Simulation summary

| compound | symmetry | method | remark | ΔH_mix relative to CV₂ (P3̄m1) and BV₂ (P3̄m1) [meV/atom] |
|---|---|---|---|---|
| B₂CV₆ | R3̄ | WC | doubtful: it includes the strain energy of another functional's geometry | 4.693 |